* In2Se (space group P-3m1): DFT-PBEsol min. optical phonon freq. at Γ (imag. as negative) 84.91 cm-1
* ordered Mg0.5Cd0.25Zn0.25O (space group P-4m2), -0.5% strain applied along the [001] axis: DFT-r2SCAN (remark: without LO-TO splitting) maximum zone-center phonon frequency (no LO-TO splitting) 627 cm-1